DFT results

formula; space group; system; theory; strain energy [meV/atom]; mean in-plane stress σ_∥ (positive = tensile) [GPa]
CsHgNO3Cl2; P63/mmc; +0.5% biaxial strain in the (10-10) plane; DFT (PBEsol); -0.042; 0.096
Zr3IrCoNiAl3; P-6; +1.2% biaxial strain in the (0001) plane; SevenNet-0 (machine-learned potential); 0.520; 0.401